DFT results

compound, symmetry, theory, crystallographic density D_x [g/cc], energy above the convex hull of competing phases [meV atom⁻¹], cohesive energy [eV/atom]
hexagonal TaSi2N4, P6_3/mmc, r2SCAN, 6.44, 104, 6.38